Simulation summary

- Hf2ZrC2N (P3m1): AM05 DOS near EF (about ±0.2 eV) 0.166 states/eV per atom
- Sr2MnAlO6 (P4/mmm): PBEsol magnetic moment per atom 0.2 μB per atom